First-principles data

La$_{2}$OS$_{2}$ in Cmc2$_{1}$
functional: SevenNet-l3i5 (machine-learned potential)
remark: without LO-TO splitting
highest-frequency Γ mode without LO–TO splitting: 363 cm^-1

V$_{4}$W in R$\bar{3}$m
functional: DFT (PBEsol)
remark: without LO-TO splitting
highest-frequency Γ mode without LO–TO splitting: 268 cm^-1

TaAu2Cu in P4mm
functional: EAM (force field)
remark: without LO-TO splitting
highest-frequency Γ mode without LO–TO splitting: 207 cm^-1

TiNb$_{4}$ in C2/m
functional: DFT (PBEsol)
remark: without LO-TO splitting
highest-frequency Γ mode without LO–TO splitting: 191 cm^-1

MnCo$_{2}$Al$_{3}$ in P4/mmm
functional: PET-OMat-S (machine-learned potential)
remark: without LO-TO splitting
highest-frequency Γ mode without LO–TO splitting: 389 cm^-1

Mg$_{6}$Pd$_{2}$Zn in P$\bar{3}$m1
functional: DFT (PBEsol)
remark: without LO-TO splitting
highest-frequency Γ mode without LO–TO splitting: 309 cm^-1

TiCoAl in Cmcm
functional: EAM (force field)
remark: doubtful: it relaxed to a cell whose proportions differ from the given one's by over 8%; without LO-TO splitting
highest-frequency Γ mode without LO–TO splitting: 316 cm^-1

YPt$_{3}$P in I4mm
functional: DFT (PBEsol)
remark: without LO-TO splitting
highest-frequency Γ mode without LO–TO splitting: 464 cm^-1

BaAuGa$_{2}$ in Cmcm
functional: PET-MAD-S 1.6 (machine-learned potential)
remark: without LO-TO splitting
highest-frequency Γ mode without LO–TO splitting: 177 cm^-1

Ca2Pd2Bi in C2/c
functional: DFT (PBEsol)
remark: without LO-TO splitting
highest-frequency Γ mode without LO–TO splitting: 193 cm^-1

Ti$_{2}$Pd$_{5}$ in C2/c
functional: DFT (PBEsol)
remark: without LO-TO splitting
highest-frequency Γ mode without LO–TO splitting: 249 cm^-1

Zr$_{3}$Co$_{2}$Cu$_{3}$ in P$\bar{6}$2m
functional: EAM (force field)
remark: doubtful: it relaxed to a cell whose proportions differ from the given one's by over 8%; without LO-TO splitting
highest-frequency Γ mode without LO–TO splitting: 277 cm^-1